Computed values

## monoclinic Ta₄NiIr₇ (C2/m)
DFT (PBEsol) results
formation energy: -0.60 eV per atom

## monoclinic Ta₃NbAs₄ (C2)
DFT (PBEsol) results
volume: 17.1 Å³ per atom